DFT results

Crystal  Symmetry  System  Theory  Electron affinity χ [eV]
Hf7ZrO16  P1  (001) surface, ending in 2 O over 2 O, 2 Hf and HfZr, from the bulk band edges  HSE  2.73